Calculated properties

- BaO10Si2Sr5 [Fmm2, orthorhombic], under biaxial strain of -3.6% in the (001) plane, other dimensions fixed: PET-OMAD-S (machine-learned potential) E_strain 26.41 meV/atom, average of the two in-plane principal stresses (tension taken as positive) -9.012 GPa
- MoRu4Y3 [P4/mmm, tetragonal]: DFT (PBEsol) (remark: without LO-TO splitting) highest optical phonon frequency at Γ 238 cm^-1
- AsGa4P3 [P-43m, cubic]: vdW-DF3-opt2 volume 21.1 Å³ per atom
- BePbSb2 [I-42d]: DFT (r2SCAN) ρ_calc 6.503 g/cm3, average nearest-neighbor distance ⟨dNN⟩ 2.578 angstrom, unit-cell edge length a 6.156 angstrom, c 12.39 angstrom, mean nearest-neighbour (NN) distance of lead for a coordination number of 4 2.918 angstrom
- RbCa2Cl5 [Immm]: DFT (r2SCAN) static k value 7.9
- Al3As5GaIn [R3m, rhombohedral]: DFT (PBEsol) ΔHf -0.35 eV per atom
- InN4Sc3 [Pm-3m, cubic], under 7.5 GPa pressure: hybrid DFT (HSE06) theoretical smallest direct gap 1.764 eV
- HfO8Sn3 [Pmmm, orthorhombic]: DFT (PBEsol) (remark: without LO-TO splitting) highest optical phonon frequency at Γ 761 cm^-1